reaction Ru(tmm)(CO)3* → Ru(CO)3* + tmm* on Ru(0001) precovered with 10.1 H per nm², 1.59 nm² cell, tmm: trimethylenemethane
functional: harmonic transition-state theory on RPBE//rev-vdW-DF2
remark: the search may have missed a lower arrangement of the layer; DFT didn't follow the whole path; may be too fast, as any rise to the separated fragments isn't counted
log10(reaction probability per collision from the gas) at 300 °C, site blocking by the layer ignored: -8.1

reaction Rh(cod)(Cp)* → Rh(cyclo[CH2CH2CHCHCH2CHCHCH])(Cp)* + H* on Rh(111) precovered with 5.1 O per nm², 1.57 nm² cell, cod: 1,5-cyclooctadiene
functional: harmonic transition-state theory on optB88-vdW//rev-vdW-DF2
remark: the same calculation in rev-vdW-DF2 missed its lab check on clean surfaces' barriers; any barrier to entering the layer is left out; may be too fast, as any rise to the separated fragments isn't counted
log10(reaction probability per collision from the gas) at 300 °C, site blocking by the layer ignored: 0.0